With PBEsol on HSE06 geometries, we obtain for a N-on-O substitution adjacent to a N-on-O substitution in theta-Al2O3 (charge +1, spin 1/2, on the O site with 3 Al at a mean 1.79 Å and the O site with 3 Al at a mean 1.79 Å, about C2h symmetry, nucleus: Al with 3 O at 1.73 to 1.76 Å and 1 N at 1.99 Å, 1.99 Å from the atom with the most spin, mean of 4 alike) (remark: this charge is never the stable one) a ²⁷Al quadrupolar coupling constant of 12.4 MHz and a Voronoi spin population of the atom of 0.030 electrons.
With r2SCAN on HSE06 geometries, we obtain for a Ti-on-Al substitution adjacent to a Hf-on-Al substitution in wurtzite AlN (charge -1, spin 3/2, about C1 symmetry, nucleus: Al with 4 N at 1.85 to 1.92 Å, 2.93 Å from the atom with the most spin) (remark: the ground state is unsure) a ²⁷Al quadrupolar coupling constant of -3.97 MHz and a Voronoi spin population of the atom of 0.113 electrons.